Calculated properties

| crystal | symmetry | method | remark | ΔH_mix relative to BiB3O6 (C2) and BiAl3O6 (C2) [meV atom⁻¹] |
|---|---|---|---|---|
| BiAl2BO6 | C2 | LDA | doubtful: it includes the strain energy of another functional's geometry | 3.259 |